DFT (PBEsol) gives Th (space group Fm-3m, cubic) a bulk modulus B of 59 GPa. When Th (Fm-3m) is measured, the bulk modulus is 54 GPa (isothermal, piston-cylinder compression).
PET-OMAD-S (machine-learned potential) predicts that ordered MgTe0.375S0.125Se0.5 (space group R-3m, rhombohedral) has a bulk modulus B of 59 GPa.
PET-OMAD-S (machine-learned potential) predicts that SnGeCSi9 (space group Cm, monoclinic) has a bulk modulus B of 88 GPa.
SevenNet-0 (machine-learned potential) gives LuBiAl2O6 (space group R3, rhombohedral) a bulk modulus B of 143 GPa.
DFT (PBE) gives Na3SI (space group Pm-3m, cubic) a bulk modulus B of 19 GPa.
DFT (PBE) predicts that SnSi5C6 (space group P3m1, trigonal) has a bulk modulus B of 191 GPa.
MACE-MPA-0+D3(BJ) (machine-learned potential) predicts that ordered Cd0.25Mg0.5Zn0.25O (space group Amm2, orthorhombic) has a bulk modulus B of 101 GPa.
DFT (PBEsol) gives MgCd3Zn2S6 (space group C2, monoclinic) a bulk modulus B of 66 GPa.
SevenNet-0 (machine-learned potential) gives ordered Sc0.6Al0.4N (space group C2/m, monoclinic) a bulk modulus B of 247 GPa.
MACE-MPA-0 (machine-learned potential) gives Sn4SeSO6 (space group R3m) a bulk modulus B of 70 GPa.
DFT (PBE) predicts that ordered Hf0.5Zr0.5N (space group Pmmn, orthorhombic) has a bulk modulus B of 252 GPa.
EAM (force field) predicts that CoAg2Cu (space group C2/m) has a bulk modulus B of 136 GPa.